Simulation summary

DD-RSH-CAM gives an indium atom occupying a titanium lattice site (In$_{\mathrm{Ti}}$) in Pb$_{2}$ZrTiO$_{6}$ [#160] (remark: this charge state isn't settled) a d$_{min}$(In–O), q = 0 of 2.09 angstrom, a displacement of In from the lattice site in charge state 0 of 0.05 angstrom, a d$_{min}$(In–O), q = -1 of 2.08 angstrom and a displacement of In from the lattice site in charge state -1 of 0.05 angstrom.

HSE06 gives In on Zr's site in ZrO2 [P42/nmc] (remark: this charge state isn't settled) a d$_{min}$(In–O), q = +1 of 2.09 angstrom, a displacement of In from the lattice site in charge state +1 of 0.04 angstrom, a d$_{min}$(In–O), q = -1 of 2.11 angstrom, a displacement of In from the lattice site in charge state -1 of 0.01 angstrom, a d$_{min}$(In–O), q = -3 of 2.45 angstrom and a displacement of In from the lattice site in charge state -3 of 0.00 angstrom.

HSE06 gives an indium atom occupying a hafnium lattice site (In$_{\mathrm{Hf}}$) in HfZrO$_{4}$ [#65] a d$_{min}$(In–O), q = +1 of 2.03 angstrom, a displacement of In from the lattice site in charge state +1 of 0.33 angstrom, a d$_{min}$(In–O), q = 0 of 2.12 angstrom, a displacement of In from the lattice site in charge state 0 of 0.11 angstrom, a d$_{min}$(In–O), q = -1 of 2.14 angstrom and a displacement of In from the lattice site in charge state -1 of 0.00 angstrom.

r2SCAN predicts that an indium atom occupying a gallium lattice site (In$_{\mathrm{Ga}}$) in monoclinic Ga$_{2}$O$_{3}$ (at the 4i position with 6 O nearest neighbours at 2.00 Å on average) (remark: this charge state isn't settled) has a d$_{min}$(In–O), q = +1 of 2.07 angstrom and a displacement of In from the lattice site in charge state +1 of 0.07 angstrom.